First-principles data

Within r2SCAN + SOC, electrons in LuWO4Cl (P-1) is found to have a (S²σ/τ)_max at T = 300 K of 5.5 ×10¹⁰ W/(m K² s), a (S²σ/τ)_max at T = 600 K of 13 ×10¹⁰ W/(m K² s) and a (S²σ/τ)_max at T = 900 K of 17 ×10¹⁰ W/(m K² s).